Simulation summary

Task: estimate the r2SCAN+rVV10 result for an N atom (bonded to H, and to O and 2 Hf of the surface) of intact adsorbed NH on amorphous HfO2 with 6.7 OH per nm² (coverage 0.84 per nm²) (remark: one small patch, and a learned potential made the glass; a bond of the surface opens).
Answer: nitrogen–hydrogen bond length 1.02 angstrom, nitrogen–oxygen bond distance to the surface 1.45 angstrom, nitrogen–hafnium bond distance to the surface 2.21 angstrom and height relative to the topmost heavy atom of the surface before adsorption -2.2 angstrom

Task: estimate the r2SCAN+rVV10 result for a surface N atom (bonded to 2 H and Si, and to Hf of the adsorbate; level with the adsorbate-free surface's top heavy atom; one of 2 alike) beside intact adsorbed HfBr4 on a-Si$_{2}$N$_{2}$O with 1.7 NH$_{2}$/nm², 3.4 OH/nm² and 3.4 NH/nm² (coverage 0.85 per nm²) (remark: one small patch, and a learned potential made the glass; the surface is metastable, as it has a lower form).
Answer: nitrogen–hydrogen bond length 1.02 angstrom, nitrogen–silicon bond length 1.77 angstrom and length of the N-Hf bond to the adsorbed species 2.47 angstrom

Q: What does r2SCAN+rVV10 give for an N atom (in C8H21N2Si; bonded to H, C and Si; donating an H bond to O) of reacted SiH2(NHtBu)2 (split into C8H21N2Si (on Cu and O) and OH (with O from the slab, with no bond to the surface)) on clean (111)-oriented Cu$_{2}$O surface (coverage 0.81 per nm²) (remark: another termination may be more stable; the surface is metastable, as it has a lower form; includes a rearrangement of the slab; other products may be lower)?
A: The nitrogen–hydrogen bond length is 1.02 angstrom, the nitrogen–carbon bond length is 1.47 angstrom, the nitrogen–silicon bond length is 1.70 angstrom, the H···acceptor distance of the hydrogen bond donated to O is 2.21 angstrom and the height relative to the topmost heavy atom of the surface before adsorption is 2.0 angstrom.

Task: estimate the r2SCAN+rVV10 result for an N atom (in H3N2Ni; bonded to 2 H, N and Ni) of the adsorbed product of the step O-Ni(acac)* + N2H4 → O-Ni(NHNH2)* + Hacac (earlier: Ni(acac)2 binds at O-H and loses acac as Hacac) on α-cristobalite SiO2(101) with 4.9 single silanols per nm² (coverage 0.61 per nm²) (remark: the product may have lower forms).
Answer: nitrogen–hydrogen bond length 1.02 angstrom, N–N bond length 1.41 angstrom, nitrogen–nickel bond length 1.86 angstrom and height relative to the topmost heavy atom of the surface before adsorption 2.0 angstrom